| formula | symmetry | system | method | (+/0) donor level above the valence band [eV] | (+/0) donor level below the conduction band [eV] |
|---|---|---|---|---|---|
| Cu2InAlSe4 | I-4 | Mg on Cu's site, site 2c at 0 0.5 0.25 | HSE | 1.45 | 0.01 |